crystal & system & method & shortest bond from adsorbate Pt to surface Pt [Å] & shortest bond from adsorbate C to surface Pt [Å] & longest C-C bond length within the adsorbate [Å] & longest Pt-O bond length within the adsorbate [Å] & longest C-O bond length within the adsorbate [Å] \\
\hline
Pt(CH3C(O)CHC(CH2)O)(acac) adsorbed on Pt(111) & acac: acetylacetonate & rev-vdW-DF2 & 2.79 & 2.10 & 1.52 & 2.01 & 1.33 \\